First-principles data

formula & symmetry & theory & remark & result \\
\hline
SnMgGeBr$_6$ & No. 102 & r2SCAN+rVV10 & - & average Mg Bader charge 1.72 e; average Sn Bader charge 1.23 e; average Ge Bader charge 1.04 e; average Br Bader charge -0.66 e \\
Mn-Cu-Ga compound MnCuGa$_2$ & No. 123 & DFT-r2SCAN & - & shortest Cu–Ga bond length 2.65 angstrom; shortest Mn–Ga bond length 2.65 angstrom \\
magnesium manganese nitride Mg$_2$MnN$_2$ & No. 12 & DFT-r2SCAN & - & shortest Mn–N bond length 1.93 angstrom; shortest Mg–N bond length 2.06 angstrom \\
Rb-In compound RbIn$_4$ & No. 139 & DFT-r2SCAN & - & N_5s(E$_F$) of In in states/(eV·In atom) 0.039; N_5p(E$_F$) of In in states/(eV·In atom) 0.29 \\
Hf2ON2 & P1 & DFT-r2SCAN & - & computed band-gap energy 2.4 eV \\
yttrium rhodium germanide Y$_2$RhGe & No. 11 & DFT-r2SCAN & metallic, and in good metals electrons carry most of the heat & B/G ratio 2.98; P-wave velocity V$_P$ 4.43 km/s; transverse sound velocity 2.13 km/s; average elastic wave velocity v$_m$ 2.40 km/s; Debye temperature θ$_D$ 254 K; minimal lattice thermal conductivity (k$_{min}$) 0.61 W m-1 K-1 \\
C$_8$H$_5$NiS$_3$Se$_2$ & No. 4 & r2SCAN+rVV10 & - & EFG tensor eigenvalue V$_{zz}$ for Ni 11.8 ×10²¹ V/m²; Ni-site field-gradient asymmetry parameter 0.94; Ni quadrupolar coupling constant C$_Q$ (absolute value) 46.2 MHz; position of the highest-frequency peak in the nickel NQR spectrum 26.3 MHz \\
C$_{11}$H$_{22}$N$_2$S$_4$ & No. 4 & r2SCAN+rVV10 shifted to the HSE06 gap & - & zero-frequency electronic refractive index 1.79; high-frequency relative permittivity 3.19; refractive index at 589 nm 1.83; birefringence Δn at long wavelengths 0.224; birefringence at 589 nm 0.261; Abbe value 23 \\
barium strontium iridium oxide BaSrIrO$_4$ & No. 107 & DFT-r2SCAN & - & unscreened plasma energy of the conduction electrons 2.51 eV; minimum Drude plasma frequency over polarization directions 0.18 eV; energy of the lowest plasmon mode 1.31 eV; width of the transparency window above the plasmon 0.70 eV; solar-weighted absorptance of an optically thick sample 75 %; visible transmittance T$_{vis}$ at a film thickness of 10 nm 82 % \\
Ta-Nb-In compound Ta$_2$NbIn & No. 123 & DFT-r2SCAN & - & E$_f$ 0.0 eV/atom \\
Zr2ON2 & C2/m & r2SCAN with spin–orbit coupling & - & SOC-induced valence-band spin splitting 0.00 meV; VB spin-splitting coefficient α 0.00 eV Å; spin splitting Δ$_{CB}$ 0.00 meV; coefficient α of the linear-in-k spin splitting in the conduction band 0.00 eV Å \\
CuGd$_2$CsSeS$_3$ & No. 63 & DFT-HSE06 & - & computed band-gap energy 2.1 eV \\
Y-Mg-Pt compound YMg$_2$Pt$_9$ & No. 166 & DFT-r2SCAN & - & Re ε$_r$ at 633 nm wavelength -12; imaginary part of the relative permittivity at 633 nm 25 \\
V-Mo-Cr compound V$_2$Mo$_3$Cr$_2$ & No. 12 & DFT-r2SCAN & - & average V Bader charge 0.59 e; average Mo Bader charge -0.34 e; average Cr Bader charge -0.09 e \\
Mg-Sn-Bi compound Mg$_{14}$SnBi & No. 38 & DFT-r2SCAN & - & E$_f$ 0.0 eV/atom \\
vanadium molybdenum silicide V$_2$MoSi & No. 40 & DFT-r2SCAN & - & compression modulus 229 GPa \\